Q: What does r2SCAN give for trigonal CaMg2BiAs in #156?
A: The theoretical minimum direct band gap is 1.139 eV.

Q: What does r2SCAN0 give for h-BN (under an applied pressure of 8 GPa) (remark: doubtful: the step to a band edge, which was taken from another method's bands, may not hold here)?
A: The theoretical energy gap is 6.5 eV.
In the lab, BN (hexagonal, P63/mmc) at ambient pressure shows a band gap of 6.5 eV (approximate).

Task: estimate the r2SCAN result for LaCu2Ge2 in I4/mmm.
Answer: volume per atom 18 Å³ per atom

Task: estimate the r2SCAN+SOC result for SrSnF6 in R-3.
Answer: volume per atom 13 Å³ per atom

Q: What does HISS give for rhombohedral CsNa2InCl6 in #146?
A: The single-crystal elastic constant C33 is 27.39 GPa, the single-crystal elastic constant C44 is 5.98 GPa, the VRH Poisson's ratio is 0.318, the longitudinal sound velocity vl (polycrystalline) is 2.842 km s⁻¹, the isotropic aggregate VS is 1.467 km s⁻¹ and the Debye temperature from elastic constants is 158.9 K.

Q: What does PBEsol give for rhombohedral SrBi2Sc2O7 in #155?
A: The frequency of the lowest Γ-point optical mode (negative values denote imaginary frequencies) is -45.51 cm^-1, the average electronic part of the relative permittivity is 3.876, the n_avg (long-wavelength limit, mean over directions) is 1.969 and the ne − no is -0.145.

Task: estimate the rMGGAC result for ZnB2GeO6 in R-3 (remark: doubtful).
Answer: orientationally averaged effective hole mass (harmonic average) 1.724 m0

Q: What does TM give for tetragonal SnPbSeTe in #129?
A: The theoretical energy gap is 0.0 eV.

Q: What does MACE-MPA-0 (machine-learned potential) give for tetragonal TiPtHg in #129?
A: The volume per atom is 18 Å³ per atom.

Task: estimate the LDA result for orthorhombic IrInS in #31.
Answer: theoretical energy gap 0.5 eV

Task: estimate the PBEsol result for rhombohedral MgB in #166.
Answer: theoretical energy gap 0.0 eV

Q: What does PBEsol+DMFT give for Ba3Mn2O5 in Immm (remark: not the ground state)?
A: The maximum dynamically screened moment of a d shell in the paramagnetic state is 4.644 Bohr magnetons and the maximum short-time (τ = 0) d-shell moment is 4.684 Bohr magnetons.